Calculated properties

Calculations on substitutional Co on Al sites at the NiAl(110)/O-terminated α-quartz SiO2(0001) coincidence interface (substituting for Al 3.4 Å from the interface plane, one solute atom per 1.74 nm², matched at 15:8 surface cells, rotated by 30°, SiO2 strained by 2.9% and 0.8%) with DFT (r2SCAN) (remark: not checked against measurements; an idealized interface, with no sites tried inside the SiO2; the partner has distorted) yield a segregation energy from a substitutional site in bulk NiAl (negative if bound) of -0.09 eV.
With DFT (r2SCAN), we obtain for Co substituting for Ni at the Σ7 (321)[-111] symmetric tilt grain boundary in CsCl-type NiAl (substituting on the most open Ni site, one solute atom per 0.92 nm²) (remark: not checked against measurements) a segregation energy from a substitutional site in bulk NiAl (negative if bound) of 0.07 eV.
Calculations on copper substituted for aluminum at the coincidence-site-lattice (CSL) interface of NiAl(110) and Ru(0001) (one solute atom per 0.93 nm², matched at 8:15 surface cells, rotated by 30°, Ru strained by -0.2% and -2.2%) with DFT-PBEsol (remark: not checked against measurements; an idealized interface, with no sites tried inside the Ru) yield a segregation energy from a substitutional site in bulk NiAl (negative if bound) (most stable site) of -0.12 eV.
With r²SCAN+rVV10, we obtain for Ru substituting for Ni at the coincidence interface of NiAl(110) with two sheets of graphene (one solute atom per 1.04 nm², matched at 9:20 surface cells, rotated by 30°, graphene strained by 0.8% and -1.2%) (remark: not checked against measurements; an idealized interface, with no sites tried inside the graphene) a segregation energy from a substitutional site in bulk NiAl (negative if bound) (most stable site) of 0.09 eV.